DFT results

We ran r²SCAN on NiAgCu₂ (112̄0) [R3̄m, no. 166] (7.9 Å film) (remark: doubtful) and found that its work function is 4.21 eV.